Task: estimate the HSE06 on r²SCAN geometries result for an O atom (bonded to 4 In; 2.97 Å from the defect) at an O vacancy holding one H (charge -1; as H on metal; the missing O was bonded to 3 In and 1 Zn; nearest metals In at 1.6 Å, In at 2.0 Å, Zn at 2.1 Å, In at 2.7 Å and In at 3.4 Å) in amorphous oxide with a metal composition of In:Ga:Zn = 5:1:3 (remark: such values missed their lab check; a learned potential made the glass; it may ionize in a larger cell; metals trap two of the electrons, and in HSE06 such forms are almost never as stable as charge +1).
Answer: quadrupole coupling C_Q of ¹⁷O 3.04 MHz

Q: What does HSE give for a defect pair of a Ta dopant on a Hf site and an Y dopant on a Zr site in ordered Hf₀.₅Zr₀.₅O₂ (Pc) (polar orthorhombic phase, Hf and Zr in alternate (001) planes, charge +1, spin 1/2, about C1 symmetry, nucleus: O with 2 Hf at 2.05 to 2.28 Å and 1 Zr at 2.17 Å, 2.39 Å from the atom with the most spin) (remark: a lower, rearranged state exists)?
A: The net p spin on the atom (in its PAW sphere) is 0.223 electrons.

Q: What does rev-vdW-DF2 give for the band of the rock of CH3 bonded to three Mo (the higher in wavenumber of 2 such; one mode per cell) at the reacting site after the step NMe2* → NMe* + CH3* (earlier: NMe2 is adsorbed alone) on bare Mo(110) surface (lateral cell size 1.1 nm²) (remark: such values missed their lab check in r2SCAN+rVV10; the product may have lower forms)?
A: The harmonic wavenumber is 560 cm-1.

Q: What does r²SCAN give for dissolved Sb in W2C (P-31m) (rich limits set by the pure elements or spontaneous vacancies, ignoring other compounds) (remark: not checked against measurements; a lower, disordered structure isn't counted; this route is in doubt)?
A: The equilibrium activation energy of diffusion as an interstitial, from its most stable site (W-rich) is 4.83 eV and the equilibrium activation energy of diffusion as an interstitial, from its most stable site (C-rich) is 4.87 eV.

Q: What does ωB97X-D3(BJ) give for the transition state for the gas-phase addition reaction WOCl₄ + HF → W(OH)Cl₄F (reaction path with 2S+1 = 1)?
A: The H-F distance (breaking bond) is 1.22 Å, the H-F Mayer bond order (breaking bond) is 0.40, the W-F distance (forming bond) is 2.15 Å, the W-F Mayer bond order (forming bond) is 0.49, the H-O distance (forming bond) is 1.18 Å and the H-O Mayer bond order (forming bond) is 0.51.

Task: estimate the r²SCAN+rVV10 result for SiF₄/GaAs(110), clean surface (non-dissociative adsorption, θ = 0.74 nm⁻²).
Answer: shortest nonbonded distance from adsorbate F to surface Ga 2.84 Å and largest change in Si-F bond length on adsorption 0.010 Å

Q: What does binary-encounter-Bethe (BEB) theory on G0W0 levels//ωB97X-D3(BJ) give for gaseous GaMe(iBu) (name: isobutyl(methyl)gallium) (remark: not checked against measurements)?
A: The total electron-impact ionization cross section at 50 eV is 18.2 Å², the total electron-impact ionization cross section at 70 eV is 19.0 Å², the total electron-impact ionization cross section at 100 eV is 18.3 Å², the total electron-impact ionization cross section at 200 eV is 14.5 Å², the total electron-impact ionization cross section at 500 eV is 8.63 Å² and the total electron-impact ionization cross section at 1000 eV is 5.31 Å².

Task: estimate the PBEsol + harmonic transition-state theory on rescaled r²SCAN geometries and vibrations result for diffusion of interstitial C in zirconium (P6₃/mmc) (fast-diffusion direction, which lies in the (001) plane, CH₄/H₂ atmosphere at 1 bar per gas, dilute-limit model excluding compound formation) (remark: the same calculation in r2SCAN missed its lab check on diffusivities; beyond the dilute limit, so only a formal value).
Answer: log10 of the permeability in atoms/(m s) (100 °C) 11.9, log10 of the permeability in atoms/(m s) (400 °C) 19.1 and log10 of the permeability in atoms/(m s) (800 °C) 22.7

Task: estimate the ωB97M-V/SMD//B3LYP-D4 result for rupture of the silicon–oxygen bond of the low-k organosilicate model compound Si(CH₃)(OH)₂-OSiH₃ by H₃PO₄ in an aqueous medium (plus 2 explicit H2O, etchant conc. 1 M, proceeding associatively) (remark: this method missed its lab check).
Answer: electronic energy of the reactant complex relative to the separated reactants -46.4 kJ/mol, electronic energy of the first transition state relative to the separated reactants (Si-O forms) 13.9 kJ/mol, electronic energy of the intermediate relative to the separated reactants (adduct) -7.4 kJ/mol, electronic energy of the second transition state relative to the separated reactants (Si-O breaks and 3 H transfers) 25.8 kJ/mol and electronic energy of the product complex relative to the separated reactants -39.6 kJ/mol

Q: What does HSE06 on r²SCAN geometries give for an O atom (bonded to 4 Zn; 3.13 Å from the defect) at an O vacancy holding two H (charge 0; as two H on metals; the missing O was bonded to 1 Ga and 3 Zn; nearest metals Ga at 1.6 Å, Zn at 2.1 Å, Zn at 2.2 Å, Zn at 3.0 Å and Zn at 3.5 Å) in a-GaZnO (Ga:Zn = 1:5) (remark: such values missed their lab check; a learned potential made the glass; includes a lasting rearrangement of the glass)?
A: The quadrupole coupling C_Q of ¹⁷O is -1.36 MHz.

Q: What does LAK on r²SCAN geometries give for an O atom (bonded to 2 In and 1 Ga; 3.21 Å from the defect) at an O vacancy (charge 0; the missing O was bonded to 2 In and 1 Ga; nearest metals Zn at 1.5 Å, Ga at 1.8 Å, In at 2.2 Å, In at 2.4 Å and In at 3.7 Å) in amorphous oxide with a metal composition of In:Ga:Zn = 1:2:1 (remark: such values missed their lab check; a learned potential made the glass)?
A: The quadrupole coupling C_Q of ¹⁷O is 5.78 MHz.

Q: What does r²SCAN give for an unsupported (110) film with a thickness of 1.78 nm, made of zirconium(III) nitride (Fm3̄m) (11-atomic-layer-thick film) (remark: magnetic here, unlike the bulk, perhaps spuriously)?
A: The relaxed interlayer spacing (layers 1 and 2 from the top) is 1.453 Å, the relaxed interlayer spacing (layers 2 and 3 from the top) is 1.689 Å and the relaxed interlayer spacing (layers 3 and 4 from the top) is 1.629 Å.

Task: estimate the DD-PBE0 result for N on O's site in amorphous In-Zn oxide (In:Zn = 1:5) (at an O site originally bonded to Zn at 2.08 Å, Zn at 2.08 Å, In at 2.20 Å, In at 2.31 Å) (remark: a learned potential made the glass; not checked against measurements, and a related check on crystals missed; one site in one model; includes a lasting rearrangement of the glass).
Answer: transition level below conduction band (+1/-1) 0.93 eV

Q: What does DD-r²SCAN give for Cl at a substitutional site in diamond (carbon) (spin magnetic moments of 1 and 2 μB in charge states +2 and +1, respectively) (remark: the spin is unsure)?
A: The transition level above valence band (+2/+1) is 1.23 eV and the transition level below conduction band (+2/+1) is 4.35 eV.

Q: What does harmonic transition-state theory on RPBE//rev-vdW-DF2 give for CHNH* → HCN* + H* over the clean Al-terminated D023-ZrAl₃(110) surface?
A: The log10 of the forward rate constant in s⁻¹ (200 °C) is 1.7, the log10 of the forward rate constant in s⁻¹ (300 °C) is 3.8, the log10 of the forward rate constant in s⁻¹ (400 °C) is 5.2 and the log10 of the backward rate constant in s⁻¹ (300 °C, per site at unit coverages) is 3.7.

Task: estimate the TASK on r²SCAN geometries result for cubic SrTiO3 (Pm-3m) with Nb on 6.25% of the Ti sites (1.0×10²¹ cm⁻³) (periodic array of neutral dopants, at the undoped r2SCAN lattice, no spin-orbit coupling) (remark: not checked against measurements; forms that distort the whole host were lower).
Answer: mean energy of the Nb d level in the conduction band (above the valence band edge) 5.25 eV, bottom of the Nb d level in the conduction band (above the valence band edge) 5.23 eV, top of the Nb d level in the conduction band (above the valence band edge) 5.30 eV, filling of the Nb d level in the conduction band 0.0 % and share on Nb of the Nb d level in the conduction band 33 %

Q: What does LDA give for (Sr, Nb) co-doped monoclinic ZrO₂ (P21/c) with 6.25% Sr and 12.5% Nb on the cation sites (fully relaxed Zr₂₆Nb₄Sr₂O₆₄ supercell, one special quasi-random structure) (remark: not checked against measurements)?
A: The shortest edge of the pseudocubic cell is 5.098 Å, the middle edge of the pseudocubic cell is 5.193 Å and the longest edge of the pseudocubic cell is 5.228 Å.

Task: estimate the rev-vdW-DF2 with HSE06 band edges result for Pd in an interstitial position in ordered In₀.₅Al₀.₅P (P4̄m2) (Δμi = 0 for all elements, relative to the elemental phases) (remark: a lower state may be missing; not checked against measurements).
Answer: formation energy with Fermi level in mid gap 0.69 eV and most stable charge with Fermi level in mid gap 0.00 e

Task: estimate the r²SCAN+rVV10 result for antipolar o-HfO₂ (Pbca) with 6.25% La cation substitution compensated by 1.56% vacancies on the O sublattice (εxx = εyy = +2% referred to the polar phase's (111) plane, this phase's own lowest-energy orientation, one SQS realization, Hf₃₀La₂O₆₃).
Answer: mean Bader charge of La 2.16 e, mean Bader charge of Hf 2.73 e and mean Bader charge of O -1.37 e

Task: estimate the HSE06 on r²SCAN+rVV10 geometries result for layered hexagonal (held flat) AlN with Be on 12.5% of the cation sites and Sn on 12.5% of the cation sites (stress-free, one quasi-random Al36Be6Sn6N48 cell) (remark: not checked against measurements).
Answer: energy relative to the wurtzite phase 273.8 meV per formula unit

Q: What does r²SCAN give for a defect pair of Pt at a substitutional site and Se at a substitutional site in elemental silicon (spin magnetic moments of 0 and 1 μB in charge states +2 and +1, respectively) (remark: such barriers missed their lab check, and real ones can be far lower)?
A: The Marcus capture barrier (electron capture at charge +2) is 0.83 eV, the classical capture barrier from the configuration-coordinate curves (hole capture at charge +1) is 0.00 eV and the Marcus capture barrier (hole capture at charge +1) is 0.00 eV.

Task: estimate the LDA + Kubo-Greenwood on PBEsol geometries result for random substitution of aluminum by phosphorus in copper dialuminide (I4/mcm) (18% of Al sites, equivalent to 11.9 per 100 total lattice sites, no thermal vibrations, isotropic average) (remark: many defects may have changed form on relaxing; not fully relaxed).
Answer: residual resistivity 60.2 μΩ cm and residual resistivity per defect concentration 5.1 μΩ cm per % of sites

Task: estimate the ωB97X-D3(BJ) result for Sn(CH₃O)₃(CH₃) + CH₃OH → Sn(CH₃O)₄ + CH₄ (gas-phase protonolysis).
Answer: reaction entropy at 298 K and 1 bar -18.1 J/(mol K) and zero-point contribution to the reaction enthalpy -3.9 kJ/mol

Q: What does B3LYP-D4/C-PCM give for the aqueous cleavage of the Si-O bond of SiF-O at a corner of the prism Si6O9, on the edge between its two triangles, whose other corners bear H (a cluster model of SiO2) by water (helped by H3PO4) (plus 3 explicit H2O, etchant conc. 1 M, proceeding associatively) (remark: this method missed its lab check)?
A: The Gibbs energy rise at 25 °C (between the two points that set ωB97M-V's barrier) is 52.6 kJ/mol.